First-principles data

When Ni2Sn2Y (P4/nmm, no. 129) is calculated with DFT-r2SCAN, the N(E_F) with SOC is 0.50 per eV per atom.